First-principles data

HSE06 gives Sc₂NiCu₂ (space group I4/mmm, #139) a DOS within ~0.2 eV of E_F of 0.416 states/eV per atom.
r2SCAN+rVV10 gives V₅Pd (space group C2/m, #12) (-2.25% biaxial strain in the (001) plane) a DOS within ~0.2 eV of E_F of 0.799 states/eV per atom, an energy relative to the unstrained structure of 14.31 meV/atom and an average in-plane stress (tensile positive) of -7.750 GPa.
PBEsol predicts that Cd4SnSTe2Se2 (space group C2/m) has a DOS within ~0.2 eV of E_F of 0.160 states/eV per atom.
r2SCAN+SOC gives L10 VRh (+2% uniaxial strain along [100]) a DOS within ~0.2 eV of E_F of 1.071 states/eV per atom, a Fermi-surface average of v_F of 4.359 10⁵ m/s, an energy relative to the unstrained structure of 5.062 meV/atom and a uniaxial stress (tension positive) of 5.986 GPa.
r²SCAN predicts that Pd₃Al₅ (space group Pmmm, #47) has a DOS within ~0.2 eV of E_F of 0.238 states/eV per atom.
MS0 gives TiNi₆Si (space group P4/mmm, #123) a DOS within ~0.2 eV of E_F of 0.480 states/eV per atom.
WC predicts that TiIr₇ (space group Fm3̄m, #225) has a DOS within ~0.2 eV of E_F of 0.752 states/eV per atom.
PBEsol predicts that Sc₂Fe₄SiGeC₂ (space group Amm2, #38) (remark: doubtful: the average over energy may be far from the value at the Fermi level itself, and can even change the other way) has a DOS within ~0.2 eV of E_F of 0.896 states/eV per atom.